Simulation summary

RaNH (space group I4mm, no. 107) | r2SCAN | theoretical E$_{gap}$: 1.24 eV
CaRhIn$_{6}$ (space group P4/mmm, no. 123) | r2SCAN | enthalpy of formation: -0.36 eV/atom
Mg$_{3}$(SO$_{4}$)$_{2}$(OH)$_{2}$ (space group P4$_{3}$2$_{1}$2, no. 96) | r2SCAN | VB1–VB2 splitting: 0.00 eV
La$_{3}$Rh$_{7}$P$_{2}$ (space group Cmmm, no. 65) | r2SCAN | Rh–P nearest-neighbor distance: 2.31 angstrom | La–Rh nearest-neighbor distance: 2.90 angstrom